Computed values

Compound; System; Functional; Remark; Mean ICOHP of the intact Ag–Ag back bonds before modification, for surface Ag bonded to 2 F of the added atoms [eV]; Mean ICOHP of the intact Ag–Ag back bonds after modification, for surface Ag bonded to 2 added F [eV]
bare Ag(100) following fluorine adsorption, 6.0 × 10¹⁴ cm⁻² F added; 1.33 nm² surface cell; r2SCAN+rVV10; from a provisional projection; -0.65; -0.57